## TiMo(PO4)3 (space group No. 9)
DFT (r2SCAN) results
magnetization M: 0.1 μB/atom

## zirconium monochloride (ZrCl) (space group No. 166)
optB86b-vdW results
magnetization M: 0.0 μB/atom

## Nd2HgO4 (space group No. 12)
r²SCAN+rVV10 results
remark: 4f moments left out
magnetization M: 0.0 μB/atom

## MgRh3H (space group Pm-3m)
DFT (r2SCAN) results
magnetization M: 0.0 μB/atom

## Ba3Sc(CO3)F7 (space group No. 63)
DFT (r2SCAN) results
magnetization M: 0.0 μB/atom

## Nd3Mg3AgCd2 (space group No. 189)
DFT (r2SCAN) results
remark: 4f moments left out; the magnetic order is undecided
magnetization M: 0.2 μB/atom

## Sb3AsTe3 (space group No. 166)
r²SCAN+rVV10 results
magnetization M: 0.0 μB/atom

## Pt3ZnB (space group No. 63)
DFT (r2SCAN) results
magnetization M: 0.0 μB/atom

## BiTiNbO6 (space group No. 33)
DFT (r2SCAN) results
magnetization M: 0.0 μB/atom

## BaSn3 (space group P63/mmc)
DFT (r2SCAN) results
magnetization M: 0.0 μB/atom

## Sr2Cu2ZrSe5 (space group C2/m)
DFT (r2SCAN) results
magnetization M: 0.0 μB/atom

## Fe5GaGe2 (space group No. 139)
DFT (r2SCAN) results
magnetization M: 1.7 μB/atom